DFT results

[PET-MAD-S 1.6 (machine-learned potential)] Hf2CS (space group R-3m): atomic volume = 15.0 Å³ per atom
[GFN1-xTB (tight binding)] InGa3PAs3 (space group R3m): atomic volume = 23.9 Å³ per atom
[DFT-PBEsol] Ga5PAsSb3 (space group R3m): atomic volume = 25.6 Å³ per atom
[DFT-PBEsol] RuPdZnGa (space group F-43m): atomic volume = 13.5 Å³ per atom
[SOGGA] Ca2IrH5 (space group I4mm): atomic volume = 11.4 Å³ per atom
[CHGNet 0.3.0 (machine-learned potential)] Hf3BN2 (space group Immm), (001) biaxial strain, ε = -2.25%: atomic volume = 12.2 Å³ per atom
[HISS+SOC] Ta8AlGaGe2 (space group P422), -1.2% biaxial strain in the (001) plane: atomic volume = 16.4 Å³ per atom
[DFT-PBEsol] Nb4CuGa (space group I422): atomic volume = 16.2 Å³ per atom
[rVV10] InGa7Se6S2 (space group P3m1), uniaxially strained by +1% along [11-20]: atomic volume = 25.5 Å³ per atom
[BEEF-vdW] ordered W0.375Mo0.625 (space group Fmmm): atomic volume = 16.0 Å³ per atom
[HISS+SOC] Sr2ThLi2S5 (space group C2/m): atomic volume = 23.1 Å³ per atom
[DFT-r2SCAN] TiPdNiGa (space group F-43m): atomic volume = 13.8 Å³ per atom